Computed values

| Crystal | Case | Method | Remark | Shortest Ti–Ti bond length [Å] | Largest bonded Ti–Ti distance [Å] | Bond length between surface Ti and adsorbate O [Å] | Bond length between surface Ti and adsorbate C [Å] |
|---|---|---|---|---|---|---|---|
| bare Ti(0001) | surface Ti atom (bonded to 9 Ti, and to O and C of the adsorbate; level with the adsorbate-free surface's top heavy atom; one of 2 alike) beside reacted HCOOH (split into CHO2 (on Ti) and H (on Ti)), coverage 0.84 per nm² | r2SCAN+rVV10 | other products may be lower | 2.73 | 3.09 | 2.06 | 2.24 |